Computed values

1. GaInO₄Zn (space group P2/m, monoclinic), Sn replacing In neighboring Al replacing Ga, ordered alloy structure: DFT (r2SCAN) ΔE relative to the closest pair (lowest found, q = +1, d = 4.9 Å) 0.01 eV, ΔE relative to the closest pair (lowest found, q = +1, d = 4.91 Å) 0.01 eV
2. wurtzite GaN (space group P63mc), B on Ga's site next to Be on Ga's site: DFT (r2SCAN) ΔE relative to the closest pair (lowest found, q = -1, d = 4.5 Å) -0.08 eV
3. HfO2 (space group Pca21), Al on Hf's site next to F on O's site: DFT (r2SCAN) ΔE relative to the closest pair (lowest found, q = 0, d = 3.26 Å) 0.51 eV, ΔE relative to the closest pair (lowest found, q = 0, d = 3.52 Å) 0.30 eV, ΔE relative to the closest pair (lowest found, q = 0, d = 4.02 Å) 0.46 eV, ΔE relative to the closest pair (lowest found, q = 0, d = 4.34 Å) 0.45 eV, ΔE relative to the closest pair (lowest found, q = 0, d = 4.46 Å) 0.34 eV, ΔE relative to the closest pair (lowest found, q = 0, d = 4.75 Å) 0.46 eV
4. beta-Ga2O3 (space group C2/m), Hf on Ga's site next to S on O's site: DFT (r2SCAN) ΔE relative to the closest pair (lowest found, q = +1, d = 3.53 Å) -0.65 eV, ΔE relative to the closest pair (lowest found, q = +1, d = 3.65 Å) -0.73 eV, ΔE relative to the closest pair (lowest found, q = +1, d = 4.4 Å) -0.43 eV